Q: What does DFT (PBEsol) give for a (001) slab of Fe2IrRh6 [C2/m] (film thickness 6.4 Å)?
A: The work function Φ is 5.10 eV.

Q: What does HISS give for a (001) slab of CaMgS2 [Cmcm] (film thickness 13.7 Å)?
A: The ionization energy is 6.10 eV.

Q: What does hybrid DFT (HSE06) give for Mo_Hf[0] in HfMoFe4 [F-43m] (24-site supercell)?
A: The DOS near EF (about ±0.4 eV) is 0.413 states/eV per atom, the spin polarization near EF is 39.98 %, the total spin moment ms of the cell is 42.09 μ_B and the max. atomic spin moment ms is 2.869 μ_B.

Task: estimate the PET-MAD-S 1.6 (machine-learned potential) result for Ta_Nb (site 1 of 3) in Nb5WC2N4 [Imm2] (1/10 substitution).
Answer: energy of substitution -0.06 eV

Task: estimate the r2SCAN+rVV10 result for Fe substituting for Pt in BaMgPt2Al [I-4m2] (1 in 10) (remark: doubtful: it includes the strain energy of another functional's geometry).
Answer: energy of substitution 3.13 eV

Q: What does DFT (LDA) give for ZrSn2S5Se [Cm] (remark: doubtful: it includes the strain energy of another functional's geometry)?
A: The heat of formation is -0.81 eV atom⁻¹.

Q: What does DFT (LDA) give for ordered MoSSe0.5Te0.5 [Pm] (remark: doubtful: it includes the strain energy of another functional's geometry)?
A: The heat of formation is -0.79 eV atom⁻¹.

Task: estimate the hybrid DFT (HSE06) result for Ge_Ga in Ta4ZnGaC2 [P-6m2] (1/4 substitution).
Answer: DOS near EF (about ±0.4 eV) 0.302 states/eV per atom

Task: estimate the DFT (r2SCAN) result for Ag_Ca (site 3 of 3) in calcium metagermanate wollastonite [P-1] (1/6 substitution).
Answer: a-axis lattice constant 7.287 Å, lattice constant b 7.540 Å, cell length c 8.078 Å, ⟨d⟩ from the doped site to its 6 NNs 2.379 Å and change in average atomic volume -0.538 %

Task: estimate the DFT (LDA) result for Zn_i[0] in Cd2ZnSSe2 [Pm] (48-site supercell).
Answer: calculated width of the largest electronic gap close to EF 0.327 eV and calculated energy separation between the highest filled and lowest empty states 0.327 eV

Task: estimate the hybrid DFT (HSE06) result for a (100) slab of RaCd2P2 [I4/mmm] (film thickness 8.5 Å).
Answer: mean nearest-neighbor separation 2.717 Å, z_max − z_min of the slab's atomic positions 6.780 Å and min. internuclear distance 2.512 Å

Q: What does PBEsol+DMFT give for Cr_Ni in B2 nickel monoaluminide [Pm-3m] (x_Cr = 6.25%)?
A: The maximum PM-phase persistent d-shell moment is 1.601 μ_B and the largest instantaneous d-shell moment m_inst is 2.475 μ_B.

Q: What does DFT (r2SCAN) give for TaRh4Al5 [P4/mmm]?
A: The a-axis lattice constant is 2.953 Å and the cell length c is 15.89 Å.

Q: What does hybrid DFT (HSE06) give for La3NPSb [P21/m]?
A: The calculated energy separation between the highest filled and lowest empty states is 0.000 eV.

Task: estimate the MACE-MPA-0 (machine-learned potential) result for a (100) slab of V5W2Cr [I4/mmm] (film thickness 6.3 Å).
Answer: γ_surf 2.68 J/m^2

Q: What does rSCAN give for a (100) slab of CsNaPo [P4/nmm] (film thickness 13.4 Å)?
A: The electron affinity is 2.20 eV.

Q: What does OFR2 give for Ga_Si in HfRh4Zn2Si [P4/mmm] (1/4 substitution)?
A: The DOS near EF (about ±0.4 eV) is 0.241 states/eV per atom.

Q: What does vdW-DF2 give for Bi substituting for Te (site 1 of 2) in NbW3Se6Te2 [P3m1] (1 in 6) (remark: doubtful: the average over energy may be far from the value at the Fermi level itself, and can even change the other way)?
A: The DOS near EF (about ±0.4 eV) is 0.420 states/eV per atom.

Q: What does DFT (PBEsol) give for a (111) slab of Rb2PdF6 [Fm-3m] (film thickness 14.8 Å)?
A: The calculated band gap Eg is 2.32 eV.

Q: What does DFT (r2SCAN) give for a (11-20) slab of PdAuIn [R-3m] (film thickness 8.8 Å)?
A: The mean nearest-neighbor separation is 2.702 Å, the z_max − z_min of the slab's atomic positions is 7.126 Å and the min. internuclear distance is 2.645 Å.

Q: What does mTASK give for GaAl2P2Sb [I-4m2]?
A: The calculated width of the largest electronic gap close to EF is 1.960 eV and the calculated energy separation between the highest filled and lowest empty states is 1.960 eV.

Q: What does DFT (r2SCAN) give for LiAgHgBr4 [I-4]?
A: The cell volume per atom is 30.7 Å3/atom.

Task: estimate the r2SCAN+D3(BJ) result for Nb4SeS [Imma].
Answer: cell volume per atom 18.0 Å3/atom

Task: estimate the DFT (r2SCAN) result for TaNb2W4Cr [C2/m].
Answer: DOS near EF (about ±0.4 eV) 0.587 states/eV per atom